Calculated properties

Compound  Space group  Case  Functional  Remark  Result
La2ScAlO6  I4/m  (001) biaxial strain, ε = -0.8%  r2SCAN meta-GGA  -  mean atomic volume 12 Å³/atom
PbAl2O4  Cc  lattice fixed to that of PbGa2O4  GGA-PBEsol  doubtful  directionally averaged hole effective mass (harmonic mean) 2.502 m_0
CuTe  -  two-dimensional (2D) nanosheet  GGA-PBEsol  -  lowest Γ-point phonon frequency excluding acoustic modes (imaginary reported as negative) 68.58 1/cm
ScSb2FeO6  R3m  -  r2SCAN meta-GGA  -  directionally averaged hole effective mass (harmonic mean) 1.267 m_0; maximum atom-resolved spin moment 4.106 μ_B